First-principles data

Compound & Symmetry & Theory & Result \\
\hline
Ni$_{9}$Ge$_{2}$As & P4/mmm & DFT (r2SCAN) & resistivity times mean free path along worst axis 30.6 ×10⁻¹⁶ Ω m² \\
NiAuAs$_{4}$ & P2$_{1}$/c & DFT (r2SCAN) & resistivity times mean free path along worst axis 16.8 ×10⁻¹⁶ Ω m² \\
LaPtSnSi & P2$_{1}$/m & DFT (r2SCAN) & resistivity times mean free path along worst axis 33.2 ×10⁻¹⁶ Ω m² \\
CaRh$_{2}$Ga$_{2}$ & P4/nmm & DFT (r2SCAN) & resistivity times mean free path along worst axis 34.1 ×10⁻¹⁶ Ω m² \\
K$_{2}$Cu$_{2}$IrO$_{6}$ & R$\bar{3}$m & r2SCAN+U & resistivity times mean free path along worst axis 798 ×10⁻¹⁶ Ω m² \\
ThPd2Ge2 & I4/mmm & DFT (r2SCAN) & resistivity times mean free path along worst axis 16.6 ×10⁻¹⁶ Ω m² \\
La6Ag5Al & Cmmm & DFT (r2SCAN) & resistivity times mean free path along worst axis 21.4 ×10⁻¹⁶ Ω m² \\
La$_{2}$Pt$_{4}$AgZn$_{3}$ & P$\bar{4}$m2 & DFT (r2SCAN) & resistivity times mean free path along worst axis 17.7 ×10⁻¹⁶ Ω m² \\
Y$_{3}$MgPd$_{8}$ & R3m & DFT (r2SCAN) & resistivity times mean free path along worst axis 23.5 ×10⁻¹⁶ Ω m² \\
ScMo$_{6}$S$_{8}$ & R$\bar{3}$ & DFT (r2SCAN) & resistivity times mean free path along worst axis 103 ×10⁻¹⁶ Ω m² \\
ZnInGa$_{6}$ & P4/mmm & DFT (r2SCAN) & resistivity times mean free path along worst axis 8.02 ×10⁻¹⁶ Ω m² \\
VNiPt & Pmmm & DFT (r2SCAN) & resistivity times mean free path along worst axis 34.8 ×10⁻¹⁶ Ω m²; spin polarisation of current 2 % \\
Ti$_{3}$NiPt$_{2}$ & Cmmm & DFT (r2SCAN) & resistivity times mean free path along worst axis 12.9 ×10⁻¹⁶ Ω m² \\
Co$_{2}$Al$_{2}$Si & P$\bar{3}$m1 & DFT (r2SCAN) & resistivity times mean free path along worst axis 14.2 ×10⁻¹⁶ Ω m² \\
Nb$_{3}$Ru$_{4}$Ga & R$\bar{3}$m & DFT (r2SCAN) & resistivity times mean free path along worst axis 30.4 ×10⁻¹⁶ Ω m²; spin polarisation of current 24 % \\
Ag$_{5}$PdSe$_{5}$ & C2/m & DFT (r2SCAN) & resistivity times mean free path along worst axis 35.2 ×10⁻¹⁶ Ω m² \\
MnFe$_{3}$ & P$\bar{6}$m2 & DFT (r2SCAN) & resistivity times mean free path along worst axis 8.45 ×10⁻¹⁶ Ω m²; spin polarisation of current 65 % \\
TiNi$_{2}$ZnAl$_{4}$ & I4/mmm & DFT (r2SCAN) & resistivity times mean free path along worst axis 21.1 ×10⁻¹⁶ Ω m² \\
LaPaS$_{3}$ & Pnma & DFT (r2SCAN) & resistivity times mean free path along worst axis 926 ×10⁻¹⁶ Ω m² \\
Y$_{4}$ZrIr$_{5}$ & P4/mmm & DFT (r2SCAN) & resistivity times mean free path along worst axis 30.0 ×10⁻¹⁶ Ω m² \\
Mg4AgGa & C2/m & DFT (r2SCAN) & resistivity times mean free path along worst axis 11.6 ×10⁻¹⁶ Ω m² \\
RhAu$_{5}$Zn$_{8}$ & I$\bar{4}$ & DFT (r2SCAN) & resistivity times mean free path along worst axis 13.2 ×10⁻¹⁶ Ω m² \\
Zn$_{2}$GaAl$_{8}$ & C2/m & DFT (r2SCAN) & resistivity times mean free path along worst axis 7.17 ×10⁻¹⁶ Ω m² \\
Ca$_{3}$Mg$_{3}$In$_{2}$ & P$\bar{6}$2m & DFT (r2SCAN) & resistivity times mean free path along worst axis 26.7 ×10⁻¹⁶ Ω m²; spin polarisation of current 16 % \\